Sr point defect in the Ga$_{32}$In$_{4}$N$_{36}$ host by HSE06 momentum matrix elements and transition energies → radiative capture coefficient for electrons 0.119 10⁻¹³ cm³/s